Within vdW-DF2, Vac_{Ba}⁰ in Ba2LaRuO6 (R-3) (30-atom supercell, elemental reference states) (remark: not the ground state; doubtful: it includes the strain energy of another functional's geometry) is found to have a defect formation enthalpy ΔH_f of 6.91 eV.